First-principles data

Calculations on Ca$_2$PdPt$_3$Zn$_4$ (P$\bar{4}$m2) with r²SCAN yield a ρλ figure of merit along the worst transport axis of 24.0 ×10⁻¹⁶ Ω m². Calculations on NiRhCu$_6$ (Amm2) with r²SCAN yield a ρλ figure of merit along the worst transport axis of 16.7 ×10⁻¹⁶ Ω m². With r2SCAN+rVV10, we obtain for Sc$_4$GeCl$_6$ (Pbam) a ρλ figure of merit along the worst transport axis of 553 ×10⁻¹⁶ Ω m². With r²SCAN, we obtain for HfIrPdZn (I$\bar{4}$m2) a ρλ figure of merit along the worst transport axis of 48.5 ×10⁻¹⁶ Ω m².